N₂H₄ on CH₂CHCH₂-precovered Ir(111) (2.9 CH₂CHCH₂/nm²), slab cell with a surface area of 1.03 nm² / rev-vdW-DF2 / smallest bond length between N of the adsorbate and Ir of the surface 2.14 angstrom / N–H bond length in the adsorbate 1.03 angstrom / d(N–N) in the adsorbate 1.45 angstrom